Computed values

According to r2SCAN meta-GGA, CaNiPtGe₂ [I4̄m2, #119] has a plasma frequency ωp of 4.97 eV, a Fermi velocity vF (rms) of 5.39 ×10⁵ m/s, a product of electrical resistivity ρ and carrier mean free path λ of 11.2 ×10⁻¹⁶ Ω m², a smallest intraband plasma frequency of 4.93 eV, a maximum plasma frequency of 5.05 eV and a ρλ product along the best axis of 10.4 ×10⁻¹⁶ Ω m².